According to r2SCAN, a Ru substitutional on Si in β-silicon carbide (total spin moment of 1 μB in the +1 charge state and 0 μB in the 0 charge state) (remark: such energies were too low in their lab check) has a vertical emission energy for recombination of a conduction band electron with the defect in charge state +1 of 0.96 eV, a vertical photoionization energy for electron emission from charge state 0 of 1.38 eV, a vertical photoluminescence energy for hole capture at charge 0 of 0.34 eV and an E_opt (vertical), hole photoionization to the valence band from charge +1 of 0.76 eV.

According to HISS, La on Zr's site in HfZrO4 (Pc) (net spin 1 μB at charge 0 and 0 μB at charge -1) (remark: the same atoms are lower as another defect; such values missed their lab check) has a vertical emission energy for recombination of a conduction band electron with the defect in charge state 0 of 3.58 eV.

According to HISS, a N substitutional on O in tetragonal zirconium silicate (I4_1/amd, No. 141) (total spin moment of 1 μB in the +4 charge state and 2 μB in the +3 charge state) (remark: it has rearranged away from the named sites; the same atoms are lower as another defect; one charge is never the lowest (negative U); such values missed their lab check) has a vertical emission energy for recombination of a conduction band electron with the defect in charge state +4 of 3.39 eV and an E_opt (vertical), hole photoionization to the valence band from charge +4 of 4.03 eV.

At the r2SCAN level, Al on Ga's site next to Li on Zn's site in InGaZnO4 (P2/m) (with its cations ordered, net spin 1 μB at charge 0 and 0 μB at charge -1) (remark: the pair isn't bound at some charges; depends on the cell's size; such energies were too low in their lab check) shows a vertical emission energy for recombination of a conduction band electron with the defect in charge state 0 of 1.40 eV and an E_opt (vertical), hole photoionization to the valence band from charge 0 of 0.39 eV.

According to HISS, an Al substitutional on Si paired with F in an interstitial position in α-quartz silica (total spin moment of 1 μB in the +1 charge state and 0 μB in the 0 charge state) (remark: the same atoms are lower as another defect; such values missed their lab check) has a vertical emission energy for recombination of a conduction band electron with the defect in charge state +1 of 6.64 eV and an E_opt (vertical), hole photoionization to the valence band from charge +1 of 2.33 eV.

According to DD-r2SCAN, F in an interstitial position paired with O in an interstitial position in diamond cubic silicon (Fd-3m, No. 227) (spin magnetic moments of 1 and 0 μB in charge states 0 and -1, respectively, metastable in charge state 0) (remark: one charge is never the lowest (negative U); such values missed their lab check) has a vertical emission energy for recombination of a conduction band electron with the defect in charge state 0 of 0.41 eV and an E_opt (vertical), hole photoionization to the valence band from charge 0 of 0.74 eV.

At the r2SCAN level, an O substitutional on N paired with a missing N atom in β-silicon nitride (first N site 3-coordinate by Si, mean 1.73 Å, second N site 3-coordinate by Si, mean 1.74 Å, spin-only moments 0 μB (charge 0) and 1 μB (charge -1), charge -1 in a higher-lying local minimum) (remark: such energies were too low in their lab check) shows a vertical emission energy for recombination of a conduction band electron with the defect in charge state 0 of 0.27 eV, a vertical photoionization energy for electron emission from charge state -1 of 2.13 eV, a vertical photoluminescence energy for hole capture at charge -1 of 2.86 eV and an E_opt (vertical), hole photoionization to the valence band from charge 0 of 4.71 eV.

At the DD-r2SCAN level, La on Hf's site next to interstitial Cu in monoclinic HfO2 (P21/c) (net spin 1 μB at charge -1 and 0 μB at charge -2) (remark: one charge is never the lowest (negative U); the host also self-traps holes; such values missed their lab check) shows a vertical photoluminescence energy for hole capture at charge -2 of 4.31 eV and an E_opt (vertical), hole photoionization to the valence band from charge -1 of 6.35 eV.

At the r2SCAN level, S on C's site in C (Fd-3m) (net spin 1 μB at charge +1 and 0 μB at charge 0) (remark: such energies were too low in their lab check) shows a vertical emission energy for recombination of a conduction band electron with the defect in charge state +1 of 0.71 eV, a vertical photoionization energy for electron emission from charge state 0 of 1.61 eV, a vertical photoluminescence energy for hole capture at charge 0 of 2.75 eV and an E_opt (vertical), hole photoionization to the valence band from charge +1 of 3.65 eV.

At the DD-r2SCAN level, a C substitutional on As paired with a missing As atom in ZB gallium arsenide (total spin moment of 1 μB in the +1 charge state and 0 μB in the 0 charge state) (remark: one charge is never the lowest (negative U); such values missed their lab check) shows a vertical emission energy for recombination of a conduction band electron with the defect in charge state +1 of 0.57 eV and an E_opt (vertical), hole photoionization to the valence band from charge +1 of 0.78 eV.

According to HISS, Cu on Zn's site next to a vacancy of Zn in wurtzite ZnO (P63mc) (net spin 4 μB at charge +1 and 3 μB at charge 0) (remark: the spin is unsure; such values missed their lab check) has a vertical emission energy for recombination of a conduction band electron with the defect in charge state +1 of 1.51 eV and an E_opt (vertical), hole photoionization to the valence band from charge +1 of 1.96 eV.

According to HISS, a Si-on-Hf antisite in zircon-type hafnium silicate (total spin moment of 0 μB in the 0 charge state and 1 μB in the -1 charge state) (remark: such values missed their lab check) has a vertical emission energy for recombination of a conduction band electron with the defect in charge state 0 of 0.14 eV, a vertical photoionization energy for electron emission from charge state -1 of 4.87 eV, a vertical photoluminescence energy for hole capture at charge -1 of 3.33 eV and an E_opt (vertical), hole photoionization to the valence band from charge 0 of 8.06 eV.

According to HSE06, Cu on La's site in hexagonal La2O3 (P-3m1) (net spin 1 μB at charge -1 and 0 μB at charge -2) (remark: it has rearranged away from the named sites; the host also self-traps holes; such energies were too low in their lab check) has a vertical photoluminescence energy for hole capture at charge -2 of 0.87 eV and an E_opt (vertical), hole photoionization to the valence band from charge -1 of 4.58 eV.

According to r2SCAN, a Mn substitutional on Zr in m-zirconia (total spin moment of 4 μB in the -1 charge state and 5 μB in the -2 charge state) (remark: such energies were too low in their lab check) has a vertical emission energy for recombination of a conduction band electron with the defect in charge state -1 of 0.41 eV and a vertical photoionization energy for electron emission from charge state -2 of 2.99 eV.

According to r2SCAN, N on B's site in BN (F-43m) (net spin 0 μB at charge +2 and 1 μB at charge +1) (remark: such energies were too low in their lab check) has a vertical emission energy for recombination of a conduction band electron with the defect in charge state +2 of 1.66 eV and an E_opt (vertical), hole photoionization to the valence band from charge +2 of 3.34 eV.

According to HSE06, a Pb substitutional on Zn in zinc-blende ZnS (F-43m, No. 216) (total spin moment of 0 μB in the +2 charge state and 1 μB in the +1 charge state) (remark: such energies were too low in their lab check) has a vertical emission energy for recombination of a conduction band electron with the defect in charge state +2 of 2.12 eV, a vertical photoionization energy for electron emission from charge state +1 of 3.24 eV, a vertical photoluminescence energy for hole capture at charge +1 of 0.14 eV and an E_opt (vertical), hole photoionization to the valence band from charge +2 of 1.26 eV.

According to r2SCAN, a Mg substitutional on In in c-indium oxide (In site in a shell of 6 O, mean radius 2.19 Å, charge states 0 and -1 with net moments of 1 μB and 0 μB respectively, the -1 state being metastable) (remark: the same atoms are lower as another defect; such energies were too low in their lab check) has a vertical emission energy for recombination of a conduction band electron with the defect in charge state 0 of 0.52 eV.

According to HSE06, a Ni substitutional on Ge in rutile germanium dioxide (P4_2/mnm, No. 136) (total spin moment of 1 μB in the -1 charge state and 2 μB in the -2 charge state) (remark: such energies were too low in their lab check) has a vertical emission energy for recombination of a conduction band electron with the defect in charge state -1 of 0.48 eV, a vertical photoionization energy for electron emission from charge state -2 of 2.61 eV, a vertical photoluminescence energy for hole capture at charge -2 of 1.16 eV and an E_opt (vertical), hole photoionization to the valence band from charge -1 of 3.29 eV.

At the HISS level, N on O's site next to a vacancy of O in β-Ga2O3 (C2/m) (on the O site with 3 Ga neighbours at a mean 1.91 Å and the O site with 4 Ga neighbours at a mean 2.01 Å, net spin 1 μB at charge 0 and 0 μB at charge -1, in a metastable form at charge -1) (remark: one charge is never the lowest (negative U); the host also self-traps holes; such values missed their lab check) shows a vertical photoluminescence energy for hole capture at charge -1 of 2.71 eV and an E_opt (vertical), hole photoionization to the valence band from charge 0 of 5.38 eV.

According to HISS, a Sb substitutional on Y in cubic yttrium oxide (Ia-3, No. 206) (6-coordinate Y site, mean Y–O bond length 2.28 Å, spin-only moments 1 μB (charge +1) and 0 μB (charge 0)) (remark: one charge is never the lowest (negative U); the host also self-traps holes; such values missed their lab check) has a vertical photoluminescence energy for hole capture at charge 0 of 1.68 eV and an E_opt (vertical), hole photoionization to the valence band from charge +1 of 4.80 eV.

According to HSE06, Os on Al's site in wurtzite AlN (P63mc) (net spin 1 μB at charge +2 and 0 μB at charge +1) (remark: such energies were too low in their lab check) has a vertical emission energy for recombination of a conduction band electron with the defect in charge state +2 of 3.55 eV, a vertical photoionization energy for electron emission from charge state +1 of 4.89 eV, a vertical photoluminescence energy for hole capture at charge +1 of 0.70 eV and an E_opt (vertical), hole photoionization to the valence band from charge +2 of 2.04 eV.

According to r2SCAN, Mn on Mg's site in MgO (Fm-3m) (net spin 4 μB at charge +1 and 5 μB at charge 0) (remark: such energies were too low in their lab check) has a vertical emission energy for recombination of a conduction band electron with the defect in charge state +1 of 1.80 eV, a vertical photoionization energy for electron emission from charge state 0 of 4.91 eV, a vertical photoluminescence energy for hole capture at charge 0 of 0.78 eV and an E_opt (vertical), hole photoionization to the valence band from charge +1 of 3.89 eV.

According to r2SCAN, an O substitutional on N paired with a missing Ga atom in wurtzite gallium nitride (P6_3mc, No. 186) (total spin moment of 1 μB in the -1 charge state and 0 μB in the -2 charge state) (remark: such energies were too low in their lab check) has a vertical emission energy for recombination of a conduction band electron with the defect in charge state -1 of 0.50 eV, a vertical photoionization energy for electron emission from charge state -2 of 1.34 eV, a vertical photoluminescence energy for hole capture at charge -2 of 1.03 eV and an E_opt (vertical), hole photoionization to the valence band from charge -1 of 1.87 eV.

According to HSE06, Ga on Si's site next to interstitial H in zinc-blende SiGe (F-43m) (an ordered alloy, net spin 1 μB at charge -1 and 0 μB at charge -2, in a metastable form at charge -1) (remark: one charge is never the lowest (negative U); the pair isn't bound at some charges; depends on the cell's size; such energies were too low in their lab check) has a vertical emission energy for recombination of a conduction band electron with the defect in charge state -1 of 0.51 eV, a vertical photoionization energy for electron emission from charge state -2 of 0.73 eV, a vertical photoluminescence energy for hole capture at charge -2 of 0.36 eV and an E_opt (vertical), hole photoionization to the valence band from charge -1 of 0.58 eV.